First-principles data

With GGA-PBEsol, we obtain for Cs3AuCl2 (I4/mmm) a volume of 42.0 Å³ per atom.

Calculations on CrFe2Rh (I4/mmm) with GGA-PBEsol (remark: doubtful) yield a volume of 11.8 Å³ per atom.